Simulation summary

formula & space group & system & functional & remark & surface formation energy [J/m^2] \\
\hline
ZrSc$_{3}$ & #123 & (110) surface, d$_{slab}$ = 4.5 Å & PET-OMat-S (machine-learned potential) & - & 1.00 \\
Zn$_{6}$Ti & #166 & (0001) surface, d$_{slab}$ = 6.9 Å & HSE & doubtful: it includes the strain energy of another functional's geometry & 1.08 \\
Y2PtSi & Amm2 & (010) surface, 5.9 Å film & rev-vdW-DF2 & doubtful: it includes the strain energy of another functional's geometry & 1.59 \\
RhAuO$_{2}$ & #194 & (10$\bar{1}$0) surface, d$_{slab}$ = 5.3 Å & MACE-MPA-0 (machine-learned potential) & - & 0.79 \\
HfBaP$_{2}$ & #166 & (11$\bar{2}$0) surface, d$_{slab}$ = 5.8 Å & HSE & doubtful: it includes the strain energy of another functional's geometry & 1.00 \\
Sc4Cu2ZnAl & R-3m & (11-20) surface, 11.6 Å film & PET-MAD-S 1.6 (machine-learned potential) & - & 1.45 \\
InYO$_{3}$ & #62 & (100) surface, d$_{slab}$ = 8.7 Å & vdW-DF-cx & doubtful: it includes the strain energy of another functional's geometry & 1.49 \\
AlGaBa & #129 & (100) surface, d$_{slab}$ = 11.1 Å & HSE & doubtful: it includes the strain energy of another functional's geometry & 0.71 \\
InZnScY & #216 & (110) surface, d$_{slab}$ = 7.5 Å & r²SCAN & - & 1.12 \\
Nb2Te3 & C2/m & (100) surface, 18.6 Å film & HSE & doubtful: it includes the strain energy of another functional's geometry & 0.02 \\
Tc$_{2}$P$_{3}$ & #12 & (100) surface, d$_{slab}$ = 20.4 Å & rVV10 & doubtful: it includes the strain energy of another functional's geometry & 1.27 \\
CdCa$_{2}$Sb$_{2}$ & #36 & (010) surface, d$_{slab}$ = 8.6 Å & GGA-PBEsol & - & 0.62 \\